{"formula": "monoclinic Pt₂S₂Se₄Ti", "sg": "Cm", "xc": "HSE06+D3", "theoretical minimum vertical band gap [eV]": 1.188}
{"formula": "monoclinic AlAs₇Ga₂In₅P", "sg": "Pm", "case": "ε_biax = -1.5% in the (100) plane", "xc": "B3PW91", "theoretical minimum vertical band gap [eV]": 1.081}
{"formula": "orthorhombic CuInSe₄Sn", "sg": "Imma", "xc": "HSE", "theoretical minimum vertical band gap [eV]": 0.797}
{"formula": "monoclinic HfMg₂N₄Zr", "sg": "P2/m", "xc": "HISS+SOC", "theoretical minimum vertical band gap [eV]": 2.654, "hole effective mass (harmonic mean over directions) [m_e]": 0.501, "Voigt–Reuss–Hill shear modulus [GPa]": 145.9, "isotropic Young's modulus in the Voigt–Reuss–Hill (VRH) scheme [GPa]": 353.7, "ν_H": 0.212, "polycrystalline longitudinal sound velocity [km/s]": 7.588}
{"formula": "InBPSb", "sg": "P3m1", "case": "-2.4% uniaxial strain along [1-100]", "xc": "HSE", "theoretical minimum vertical band gap [eV]": 1.170}
{"formula": "XeF4", "sg": "I4/m", "xc": "DD-r2SCANH", "theoretical minimum vertical band gap [eV]": 7.981}
{"formula": "orthorhombic AgAl₂AuS₄", "sg": "P222₁", "case": "lattice parameters set to AgAuGa₂S₄ values", "xc": "HSE", "theoretical minimum vertical band gap [eV]": 2.378}
{"formula": "rhombohedral BiS₃Sc", "sg": "R3c", "xc": "B3LYP", "theoretical minimum vertical band gap [eV]": 2.875}